According to WC, PdNiCo<sub>2</sub>Fe (P-1, #2) (P-1 ordered phase, 60% dissimilar pairs) (remark: doubtful: it includes the strain energy of another functional's geometry) has an energy relative to the P-1 ordering with 80% unlike pairs of 8.480 meV atom⁻¹.